DFT results

crystal & symmetry & method & theoretical minimum direct band gap [eV] & theoretical E$_g$ (with SOC) [eV] \\
\hline
InGaSe3 & C2/m & HSE06 & 1.45 & 1.40 \\